monoclinic HfO$_{2}$, ($\mathrm{F_{O}}$ + $\mathrm{La_{Hf}}$) complex, in its lowest form at each charge
functional: DD-r2SCAN
remark: not checked against measurements
relaxation volume in charge state 0: 14.2 Å3
dE_f/dε for biaxial strain in the (001) plane, tension positive, q = 0: -283 meV/%
∂E$_{form}$/∂ε for [100] uniaxial loading with free lateral relaxation, tensile strain positive, charge 0: -98 meV/%